Computed values

Ca3Bi2 (space group P-3m1, No. 164); r2SCANh; cell volume per atom 35.7 Å^3/atom
KY(SO4)2 (space group C2/m, No. 12); HSE06; theoretical minimum direct energy gap 7.41 eV; crystallographic density D_x 2.66 g/cm^3; E_hull (compound itself excluded from the hull) -8 meV atom⁻¹
BaB2O3F2 (space group Pnc2); PBE; cell volume per atom 11.1 Å^3/atom
IrZnGa (space group Fdd2, No. 43); r2SCAN; current spin polarisation (positive for majority spin) 0.0 %
MnNi2Zn2 (space group R-3m, No. 166); r2SCAN; E_f -0.23 eV atom⁻¹
Mn6AgZnC2 (space group Fm-3m); r2SCAN; cell volume per atom 12.9 Å^3/atom
GdRh6Sb4 (space group P-6m2); r2SCAN; crystallographic density D_x 10.51 g/cm^3; cohesive energy per atom 4.89 eV atom⁻¹; total density of states (TDOS) at E_F 0.50 per eV per atom
Gd2PtAs2 (space group P6_3/mmc, No. 194); r2SCAN; E_f -1.50 eV atom⁻¹